crystal; symmetry; method; result
Ca2Pd5Al2Sn; P4/mbm; r²SCAN; "number of electrons in occupied 4d states per Pd atom 9.5; E_F-referenced center of mass of the occupied Pd 4d partial DOS -3.50 eV; number of electrons in occupied 3p states per Al atom 2.3; E_F-referenced center of mass of the occupied Al 3p partial DOS -3.37 eV; number of electrons in occupied 5s states per Sn atom 1.5; E_F-referenced center of mass of the occupied Sn 5s partial DOS -7.71 eV"
GaSn2Y3; Pnma, orthorhombic; r²SCAN; "number of electrons in occupied 4d states per Y atom 2.1; E_F-referenced center of mass of the occupied Y 4d partial DOS -1.84 eV; number of electrons in occupied 4s states per Ga atom 1.1; E_F-referenced center of mass of the occupied Ga 4s partial DOS -7.01 eV; number of electrons in occupied 4p states per Ga atom 2.4; E_F-referenced center of mass of the occupied Ga 4p partial DOS -3.01 eV"